Computed values

Nd3Te4 (I-43d) was studied in first-order quasi-harmonic phonons in HSE06 (with r2SCAN's k-mesh correction), where its share of the positive part of the expansion at 300 K that modes with a negative Grüneisen parameter cancel, by HSE06 equals 0.00 %.